(010)-oriented Nb3WMo6 surface (P2_1/m), 8.9 Å thick by HSE06 => DOS near EF (about ±0.2 eV) 0.584 states/eV per atom